When cubic SnMg6O8 in Fm-3m (-1.5% isotropic strain within the (001) plane) is calculated with HSE (remark: doubtful), the directionally averaged hole effective mass (harmonic mean) is 1.453 m_0.
We ran rVV10 on triclinic C28H12F4N4O2S2 in P-1 (remark: without LO-TO splitting) and found that its highest-frequency Γ mode without LO–TO splitting is 3125 1/cm.
When monoclinic C7H8N4S in P21 (-2% isotropic strain within the (001) plane) is calculated with HSE06+D3, the cell parameter a is 4.324 Å, the lattice parameter b is 5.207 Å, the unit-cell parameter c is 17.62 Å, the calculated density is 1.512 g cm⁻³, the mean nearest-neighbor separation is 1.188 Å and the shortest H nearest-neighbour distance is 1.024 Å.
We ran PET-MAD-S 1.6+D3(BJ) (machine-learned potential) on rhombohedral Cu8SF6 in R-3 (remark: doubtful: it relaxed to a cell whose proportions differ from the given one's by over 8%) and found that its compression modulus is 55 GPa.
We ran GGA-PBEsol on monoclinic HgKS in C2/m and found that its calculated min. direct gap is 1.102 eV.
We ran SevenNet-0 (machine-learned potential) on monoclinic Bi2Ca2O7 in C2/m (remark: without LO-TO splitting) and found that its highest-frequency Γ mode without LO–TO splitting is 631 1/cm.
We ran r²SCAN on SrCu6F8 in R-3 (+1.5% biaxial strain in the (0001) plane) and found that its strain along the (0001) plane normal is -1.818 %.
We ran optB88-vdW on orthorhombic Ti2WHfSi4 in Pmm2 (remark: doubtful: it includes the strain energy of another functional's geometry) and found that its enthalpy of formation is -0.23 eV per atom.